First-principles data

F6Mg2Sr(11-20) (P-31m), film 10.5 angstroms in thickness by HSEsol -> conduction band minimum below the vacuum level 1.78 eV
HfSn4Ti6(10-11) (R-3m), film 9.5 angstroms in thickness by hybrid DFT (HSE06) -> workfunction 3.82 eV
LaNiRhSi2(100) (P4/nmm), film 6.1 angstroms in thickness by WC -> workfunction 3.63 eV
HfO4V(010) (P2/c), film 15.3 angstroms in thickness by DFT (r2SCAN) -> conduction band minimum below the vacuum level 5.51 eV
ordered CdSe0.5Te0.5(100) (P4/nmm), film 8.3 angstroms in thickness by r²SCAN+D4 -> calculated smallest direct gap 1.325 eV
Au2InLa (P6_3/mmc) by BEEF-vdW (remark: doubtful: it includes the strain energy of another functional's geometry) -> ΔE_f -0.66 eV per atom
Co2NiSi2Ti (P2_1/m), neutral point defect C_{i}, 24-atom cell, μ_i = μ_i(pure element) by DFT (r2SCAN) -> E_f 0.86 eV
W2S3Te (Cm), sheet, 1 layer by r²SCAN-L (remark: doubtful) -> valence band maximum below the vacuum level 5.83 eV
AlMgPt6 (P4/mmm) by DFT (PBEsol) -> density of states within about 0.4 eV of the Fermi energy 0.660 states/eV per atom
ordered SnS0.5Se1.5 (R-3m), sheet, 1 ML by rev-vdW-DF2 -> ΔE_f -0.30 eV per atom
C4NbW3 (Fmm2) by PET-OMat-S (machine-learned potential) -> G_VRH 235.8 GPa, E_VRH 577.0 GPa, highest Γ-point phonon frequency of the simulation cell 663.0 cm^-1, mixing enthalpy with respect to P-6m2 WC and P-6m2 NbC -28.35 meV per atom, isotropic Poisson ratio (VRH) 0.223, polycrystalline longitudinal sound velocity 7.063 km s⁻¹
Lu2MoO6 (I-42m), point defect Zr_{Lu}, 1/8 substitution by DD-r²SCANH -> calculated largest eigenvalue gap in the neighborhood of the Fermi level 3.202 eV, calculated HOMO-LUMO gap 2.469 eV, total magnetization of the cell 1 μ_B, maximum local spin moment 0.510 μ_B
Al3Ge2NiY3 (P-62m) by GAM -> ΔE_f -0.53 eV per atom
Ta12SnAu3 (Fm-3) by PET-MAD-S 1.6 (machine-learned potential) -> G_VRH 59.71 GPa, E_VRH 160.3 GPa, highest Γ-point phonon frequency of the simulation cell 230.7 cm^-1, mixing enthalpy with respect to Pm-3n Ta3Sn and Pm-3n Ta3Au 12.06 meV per atom, isotropic Poisson ratio (VRH) 0.343, polycrystalline longitudinal sound velocity 3.853 km s⁻¹
Ca2Cu4PSi3 (P4mm), point defect As_{P}, 1/4 substitution by hybrid DFT (HSE06) -> density of states within about 0.4 eV of the Fermi energy 0.203 states/eV per atom
CaPd5Sc4, (110) film, roughly 9 angstroms thick, using the ordered phase's crystallographic axes, outermost calcium atoms replaced by strontium by HSE12s -> calculated bandgap 0.00 eV